DFT results

Formula, Symmetry, Functional, Remark, Calculated band gap [eV]
Na3Ce3GeS8, R-3m, HSE, -, 0.00
Nb14IrGa, "Cmmm, no. 65", r²SCAN, -, 0.00
K3Pb2PaO6, P-3m1, r²SCAN, -, 3.14
HfMnIn5, "P4/mmm, no. 123", r²SCAN, -, 0.00
Rb3LiCe2S6, "C2/m, no. 12", r2SCAN+rVV10, -, 1.52
rubidium chromate, "Pnma, no. 62", HSE, -, 4.60
Ti4CON2, "P2/m, no. 10", HSE, -, 0.00
KCoMnS3, "P2_1/m, no. 11", HSE, -, 0.61
LiTl2AsBr6, R-3, HSE, -, 3.22
LiSrCuF6, P312, HSE, -, 4.14
SrC2O4·H2O, "P-1, no. 2", HSE, -, 5.33
Bi3ScCr2O12, "C2/c, no. 15", HSE, -, 2.90
C9H13ClN2O6, "P2_1, no. 4", HSE, -, 3.69
LaAgBr4, "C2/m, no. 12", HSE, -, 3.44
Rb4Hg2O, C2/m, HSE, -, 0.00
C8H16CuF6N4O4V, "P2/c, no. 13", HSE, -, 3.29
Ba3Fe2ZrO8, "P-3m1, no. 164", HSE, -, 4.10
Rb3K3Bi2, P3m1, HSE, -, 0.34
K3ErSb2O6, "P-3m1, no. 164", HSE, 4f levels left out, 3.79
Cs2Na2ZrTe4, C222, HSE, -, 2.51
Ca2Ni4AsP3, "P-4m2, no. 115", r²SCAN, -, 0.00
KAg2BiF8, P-1, HSE, -, 2.70
Cu3V4Se8, Cm, r²SCAN, -, 0.00
RbAg2AuS2, "C2/m, no. 12", HSE, -, 2.37
BaPH, "R3m, no. 160", HSE, -, 1.50
C30H18F12N6P2RhS6, "C2/m, no. 12", r2SCAN+rVV10, -, 1.00
Cu2SnTe4, "I-42m, no. 121", HSE, -, 0.00
KGeVS3, "P2_1/m, no. 11", HSE, -, 0.89
V3CrNi12, "P4/mmm, no. 123", r²SCAN, -, 0.00
chalcomenite (CuSeO3·2H2O), -, HSE, -, 4.14
MnTi6S12, "C2/m, no. 12", r²SCAN, -, 0.00
K2LiCoH6, "P-3m1, no. 164", r²SCAN, -, 2.56